Calculated properties

Formula; Theory; Remark; ΔE_rxn (species adsorbed separately) [eV]
Rh(111) surface reaction step RhCl(PF3)2(s) + Al(CH3)2(s) → Al(CH3)2Cl(s) + Rh(PF3)2(s), with (s) denoting an adsorbed surface species; rev-vdW-DF2; this method puts whole depositions too far uphill; 0.22